At the PET-OMat-S (machine-learned potential) level, Co2AgCu in P2/m, monoclinic (+2.25% biaxial strain in the (001) plane, other dimensions held) shows an energy relative to the unstrained cell of 14.28 meV/atom and a mean in-plane stress, positive in tension of 7.295 GPa.

According to PBEsol, BaSc2Zr in P-6m2 has a density of 4.739 g/cm³, a mean distance to the nearest neighbour of 3.178 Å, a lattice constant a of 3.381 Å, a lattice constant c of 11.27 Å and a mean distance from the Sc site to its 12 nearest neighbours of 3.408 Å.

At the PBEsol level, Al5P4As in Imm2 (-1% uniaxial strain along [100]) shows a lattice constant a of 3.861 Å, a lattice constant b of 19.50 Å, a lattice constant c of 5.535 Å, a density of 2.660 g/cm³, a mean distance to the nearest neighbour of 2.374 Å and a shortest distance from As to its first shell of neighbours of 2.426 Å.

According to PBE+D3(BJ), 1T-TaS2 in P-3m1 has a lattice constant a of 3.327 Å, a lattice constant c of 5.786 Å, a density of 7.336 g/cm³ and a mean distance to the nearest neighbour of 2.466 Å. Measurements on it find a = 3.35, c = 5.86 Å (α, CdI2 type) and a density of 7.16 g/cm³ (1s, x-ray).

At the PBE level, D022 VNi3 in I4/mmm, tetragonal shows a lattice constant a of 3.529 Å, a lattice constant c of 7.215 Å, a density of 8.393 g/cm³ and a mean distance to the nearest neighbour of 2.495 Å. In the lab, it shows a = 3.542, c = 7.173 Å (D022).

According to PET-OMat-S (machine-learned potential), ordered Ta3Sn0.5Ge0.5 in Pm-3, cubic (+1.5% biaxial strain in the (001) plane, other dimensions held) has an energy relative to the unstrained cell of 9.877 meV/atom and a mean in-plane stress, positive in tension of 5.644 GPa.

According to LDA, RbCdClI2 in P4/mmm (at 4 GPa) (remark: doubtful: the gap is so narrow that the bands may be crossed or inverted) has a calculated band gap of 0.1 eV.

At the PW91 level, CuInPCl in I212121, orthorhombic (+2% biaxial strain in the (001) plane) shows a calculated smallest direct gap of 0.540 eV.